DFT results

Task: estimate the B3LYP-D4/C-PCM result for the aqueous cleavage of the Si-Ge bond of Si(GeH3)(OH)2-GeH3 (a cluster model of SiGe) by HF2⁻ (no further explicit waters, etchant at 1 mol/L, associative path) (remark: this method missed its lab check; with so few waters the separated reactants lie too high, so the etchant seems too reactive; ωB97M-V's barriers for Ge and SiGe are far above those from measured etch rates).
Answer: free energy difference at 25 °C between the two points that fix the ωB97M-V barrier (upper minus lower) 47.7 kJ/mol

Q: What does DFT-HSE06 give for erbium substituting for hafnium (Er_Hf) in hafnium(IV) oxide (HfO2) in Pca21 (remark: not checked against measurements)?
A: The most positive stable charge state is 1 e and the minimum stable charge q_min is -1 e.

Q: What does r2SCAN-D4//ωB97X-D3(BJ) give for the gas-phase dissociative ionization e⁻ + HfCl4(NHMe2) → HfCl4 + HNMe2⁺ + 2 e⁻ (remark: not checked against measurements)?
A: The Eth (thermochemical, 0 K) is 9.01 eV.

Q: What does DFT-r2SCAN give for interstitially incorporated Sb in amorphous SiO2 (charge state -1, ground-state site in each structural model, averaged over models) (remark: this method missed its lab check; a learned potential made the glass)?
A: The d_min(Sb–X), X = any neighbouring atom is 2.09 Å.

Q: What does r2SCAN+rVV10 give for tBuOH adsorbed on bare CoSi2(111), ending in a Si-Co-Si trilayer (non-dissociative adsorption, θ = 0.91 nm⁻²)?
A: The shortest bond from adsorbate O to surface Si is 1.88 Å, the largest change in C-O bond length on adsorption is 0.079 Å, the largest change in O-H bond length on adsorption is 0.018 Å and the largest change in carbon-carbon bond length on adsorption is -0.016 Å.

Task: estimate the LAK on r2SCAN geometries result for an In atom (bonded to 6 O; 2.68 Å from the defect) at interstitial H (charge +1; as a hydroxyl; nearest metals Zn at 2.3 Å, Zn at 2.4 Å, Zn at 2.5 Å, In at 2.5 Å and In at 2.7 Å) in amorphous InGaZnO4 (a-InGaZnO4) (remark: such values missed their lab check, which had only other elements; a learned potential made the glass).
Answer: ¹¹⁵In C_Q -171 MHz

Q: What does a collision-limit estimate on CCSD(T)//PBE0-D3(BJ) give for the gas-phase reaction ZnCpCl → ZnCl + Cp (remark: not checked against measurements)?
A: The common logarithm of an upper bound on the high-pressure-limit rate constant in s⁻¹ at 200 °C is -15.8, the common logarithm of an upper bound on the high-pressure-limit rate constant in s⁻¹ at 300 °C is -9.7 and the common logarithm of an upper bound on the high-pressure-limit rate constant in s⁻¹ at 400 °C is -5.4.

Task: estimate the r2SCAN+rVV10 result for the ligand transfer F* + Al(CH3)3 → CH3* + AlF(CH3)2, which hands CH3 to a top Zr atom (originally bonded to 6 F) on (100) crystal plane of beta-phase ZrF4, as a surface (1.54 nm² supercell).
Answer: r(C–Zr) for the newly formed bond, product 2.17 Å

Q: What does transition-state theory on rev-vdW-DF2//r2SCAN+rVV10 give for H2O adsorbed on a full inhibitor layer of trimethoxy(propyl)silane (bound by Si(nPr)(OMe)3 + H* → SiC5H13O2* + CH4O; 2.8 per nm²) on amorphous SiO2 with 4.1 OH per nm² (1.45 nm² cell) (remark: r2SCAN+rVV10 missed its lab check on layers' densities and losses; one patch of a glass that a learned potential made; the slab has a lower form)?
A: The 150 °C rate constant for desorption as the intact molecule, as log10(k/s⁻¹) is 12.7.

Task: estimate the r2SCAN+rVV10 result for the band of the bend of OH bonded to two Al (the highest in wavenumber of 3 such; one mode per cell) at the reacting site after the step O-H* + Hf(OMe)4 → O-Hf(OMe)3* + MeOH on OH-terminated α-Al2O3(0001) with 15.3 bridging OH nm⁻² (1.4 nm² surface cell) (remark: such values missed their lab check in r2SCAN+rVV10; the product may have lower forms).
Answer: harmonic vibrational wavenumber ν̃ 1117 cm-1 and harmonic frequency of the deuterated isotopologue (D replacing H) 824 cm-1

Task: estimate the r2SCAN+rVV10 result for an MFM capacitor at 0 V (ferroelectric: Pca21 Hf0.5Zr0.5O2 (111), both electrodes: V-terminated VN (111)) (6 cation planes thick, ordered alloy, rock-salt VN strained to fit the film, abrupt single-domain model, polarization counted from cubic fluorite, at the interface that the polarization points away from) (remark: not checked against measurements; the electrode is strained by up to 6.9%; an electrode reconstructed).
Answer: interface distance d from the film's terminal cations to the electrode's first atomic layer 2.64 Å, buckling of the first electrode layer 0.34 Å, areal Bader charge density of the nearer half of the electrode 4.06 e/nm², average Bader charge of the film's outermost O atoms -1.38 e and maximum vertical offset Δz of the film's O from its outermost cations (positive toward the electrode) 1.26 Å

Q: What does optB88-vdW//r2SCAN+rVV10 give for the reaction [C6H5S]* + Ru(tmm)(CO)3 → [C6H5S]Ru(tmm)(CO)2* + CO (Ru(tmm)(CO)3 = tricarbonyl(trimethylenemethane)ruthenium) at a full inhibitor layer of benzenethiol (bound by PhSH → C6H5S* + ½ H2; 2.8 per nm²) on TiN (100), bare (surface cell area 1.78 nm²) (remark: not checked against measurements; a higher saddle may lie on the way; a spectator ligand has slipped on or left its metal; an unconfirmed saddle; its electronic state is in doubt)?
A: The surface reaction barrier starting from the adsorbed state is 1.45 eV.

Q: What does PBEsol + Boltzmann transport give for anti-rutile dititanium nitride (remark: the same calculation in r2SCAN missed its lab check)?
A: The electron mean free path λ along a at 295 K, from the ρλ product and the phonon-limited resistivity is 6.16 nm, the electron mean free path in the c direction at 295 K, as the ρλ product over the electron-phonon resistivity is 6.32 nm, the current-weighted average electronic mean free path in the a direction at 295 K is 6.57 nm and the current-weighted electron MFP along c at 295 K is 6.72 nm.

Task: estimate the HSE06 on r2SCAN geometries result for an O atom (bonded to 2 Ga and 2 Zn at 1.87 to 2.26 Å) in a-Ga-Zn-O (cation ratio Ga:Zn = 5:1) (defect-free, melt-quenched sample 1) (remark: such values missed their lab check; a learned potential made the glass).
Answer: NQCC C_Q for ¹⁷O 3.64 MHz

Q: What does B2GP-PLYP-D3(BJ)//ωB97X-D3(BJ) give for the electron-induced loss of a singly charged oxygen cation from gas-phase SbOCl leaving neutral SbCl and 2 free electrons (remark: not checked against measurements)?
A: The Eth (thermochemical, 0 K) is 18.17 eV.

Task: estimate the DFT-HSE06 result for wurtzite ZnO (stress-free) (remark: not checked against measurements).
Answer: squared thickness-mode coupling factor k_t² 7.1 %